Calculated properties

Task: estimate the r2SCAN meta-GGA result for CaSmCuCoO6 in Cm (remark: 4f levels left out).
Answer: calculated least direct gap 0.55 eV